Calculations on an O atom (bonded to 2 In and 2 Zn; 2.93 Å from the defect) at interstitial H (charge -1; as a hydroxyl; nearest metals Zn at 2.3 Å, Zn at 2.3 Å, Zn at 2.6 Å, Zn at 2.7 Å and Zn at 2.9 Å) in amorphous In-Zn oxide (In:Zn = 1:5) with r²SCAN (remark: such values missed their lab check; a learned potential made the glass; it may ionize in a larger cell; metals trap two of the electrons, and in HSE06 such forms are almost never as stable as charge +1) yield a ¹⁷O quadrupole coupling constant (C_Q) of -1.94 MHz and an EFG tensor asymmetry of 0.53.